Computed values

According to r²SCAN with spin–orbit coupling, tetragonal NaBCl4 in I-42m has a valence spin splitting of 0.00 meV and a conduction spin splitting of 0.00 meV.
According to r2SCAN meta-GGA, tetragonal Mg2HfAl5 intermetallic in I4/mmm has a width of hyperbolic range of 0.00 eV and a mean interband ε2 from 800 to 2500 nm of 45.
At the r2SCAN meta-GGA level, hexagonal SrZnAl intermetallic in P-6m2 shows an absorption of a small sphere in water (400 to 700 nm) of 30 μm²/μm³ and an absorption of a small sphere in water (700 to 1350 nm) of 5.7 μm²/μm³.
According to HSE06 hybrid DFT, triclinic V3Sb(PO4)6 in P1 has a calculated band gap of 1.83 eV.